DFT results

| Formula | Symmetry | Case | Method | Remark | Result |
|---|---|---|---|---|---|
| CoIr2Mo | Ama2, no. 40 | ε_[100] = +1%, uniaxial | DFT-r2SCAN | - | net magnetization 0.34 μB/atom |
| ordered Sr0.5Ca0.5As2 | C2/m, no. 12 | - | DFT-PBEsol | without LO-TO splitting | highest phonon wavenumber at q = 0 (without LO–TO splitting) 198 cm-1 |